Computed values

PET-MAD-S 1.6 (machine-learned potential) run on Mg2Ni3P (10-10) surface (space group P63/mmc), 12.7 Å slab finished: specific surface energy = 1.65 J/m²
MACE-MPA-0 (machine-learned potential) run on CoPt2Rh6 (100) surface (space group C2/m), 10.8 Å slab finished: specific surface energy = 2.48 J/m²
PET-MAD-S 1.6 (machine-learned potential) run on Pb5STe4 (space group C2/m), (110) surface, 8.5 Å film finished: specific surface energy = 0.33 J/m²
MACE-MPA-0+D3(BJ) (machine-learned potential) run on aluminium sulphide (100) surface (space group C2/m), 7.4 Å slab finished: specific surface energy = 0.36 J/m²
PBEsol run on Sr2Ag2PBi (space group P3m1), (11-20) surface, 6.9 Å film finished: specific surface energy = 0.62 J/m²
PET-OMat-S (machine-learned potential) run on GeSc2Te4 (100) surface (space group I-4m2), 8.7 Å slab finished: specific surface energy = 0.22 J/m²
HSE06 run on RhV7 (100) surface (space group I4/mmm), 10.4 Å slab (remark: doubtful: it includes the strain energy of another functional's geometry) finished: specific surface energy = 2.88 J/m²
r2SCAN+SOC run on Ti5In4Al (space group P4/mmm), (101) surface, 11.6 Å film (remark: doubtful: it includes the strain energy of another functional's geometry) finished: specific surface energy = 1.69 J/m²
r2SCAN+SOC run on KCrS2 (space group P-3m1), (10-10) surface, 12.4 Å film (remark: doubtful: it includes the strain energy of another functional's geometry) finished: specific surface energy = 0.49 J/m²
BEEF-vdW run on CuPt2 (10-11) surface (space group R-3m), 11.6 Å slab (remark: doubtful: it includes the strain energy of another functional's geometry) finished: specific surface energy = 1.57 J/m²
HSE06 run on RhTi2 (001) surface (space group I4/mmm), 4.8 Å slab (remark: doubtful: it includes the strain energy of another functional's geometry) finished: specific surface energy = 2.99 J/m²
MACE-MPA-0 (machine-learned potential) run on Al2IrLa (11-20) surface (space group R3m), 8.7 Å slab finished: specific surface energy = 1.14 J/m²
HSE06 run on AlNi2P (010) surface (space group P21/c), 13.6 Å slab (remark: doubtful: it includes the strain energy of another functional's geometry) finished: specific surface energy = 1.59 J/m²
r2SCAN run on As3CuGe2 (100) surface (space group Imm2), 5.9 Å slab finished: specific surface energy = 0.67 J/m²
r2SCAN+rVV10 run on Co3Hf2Sc2 (0001) surface (space group R-3m), 14.0 Å slab finished: specific surface energy = 1.84 J/m²
HSE06 run on AsMgPt (110) surface (space group F-43m), 12.8 Å slab (remark: doubtful: it includes the strain energy of another functional's geometry) finished: specific surface energy = 0.90 J/m²
PET-OMat-S (machine-learned potential) run on Ce2PbPd2 (100) surface (space group P4/mbm), 3.9 Å slab finished: specific surface energy = 0.59 J/m²
MACE-MPA-0 (machine-learned potential) run on AuNi3Sn6 (11-20) surface (space group R-3m), 8.5 Å slab finished: specific surface energy = 0.67 J/m²
r2SCAN+D3(BJ) run on Ba2GeO2S2 (010) surface (space group P21/m), 15.3 Å slab finished: specific surface energy = 0.63 J/m²
r2SCAN run on CrPd2Au6 (space group C2/m), (100) surface, 11.5 Å film (remark: not the ground state) finished: specific surface energy = 1.11 J/m²
MEAM (force field) run on CoFe2Ni2 (0001) surface (space group R-3m), 10.1 Å slab finished: specific surface energy = 1.63 J/m²
optB88-vdW run on RuTi2W (110) surface (space group P4/mmm), 10.9 Å slab (remark: doubtful: it includes the strain energy of another functional's geometry) finished: specific surface energy = 2.77 J/m²
LDA run on Co4NiPt (110) surface (space group Pmm2), 8.2 Å slab (remark: doubtful: it includes the strain energy of another functional's geometry) finished: specific surface energy = 2.66 J/m²
PBEsol run on CdSn4Se5 (space group I4/m), (100) surface, 9.3 Å film finished: specific surface energy = 0.34 J/m²
r2SCAN run on CaPZn (001) surface (space group C2/m), 6.3 Å slab finished: specific surface energy = 0.56 J/m²
PET-OMat-S (machine-learned potential) run on dibarium nitride (11-20) surface (space group R-3m), 9.9 Å slab finished: specific surface energy = 0.21 J/m²
PBEsol run on MoTa3W2 (010) surface (space group Cmmm), 6.8 Å slab finished: specific surface energy = 3.17 J/m²
HSEsol run on CuNi (100) surface (space group Pnma), 3.5 Å slab (remark: doubtful: it includes the strain energy of another functional's geometry) finished: specific surface energy = 1.69 J/m²
PBEsol run on Cd4HgS4Te (100) surface (space group Imm2), 8.5 Å slab finished: specific surface energy = 0.33 J/m²
WC run on Cu2Ni (0001) surface (space group P-3m1), 18.4 Å slab (remark: doubtful: it includes the strain energy of another functional's geometry) finished: specific surface energy = 1.71 J/m²
HISS run on Co2Fe (001) surface (space group C2/m), 7.9 Å slab (remark: doubtful: it includes the strain energy of another functional's geometry) finished: specific surface energy = 2.56 J/m²
HSE06 run on VPd2Cu (space group P4/mmm), (110) surface, 3.8 Å film (remark: doubtful: it includes the strain energy of another functional's geometry) finished: specific surface energy = 1.27 J/m²